Calculated properties

formula, symmetry, case, functional, remark, E_surf [J/m^2]
(C2H6)(CH4)(HCl)2(PBrF2), P1, (1-10) surface, r2SCAN+rVV10, perhaps lowered by a distortion, 0.09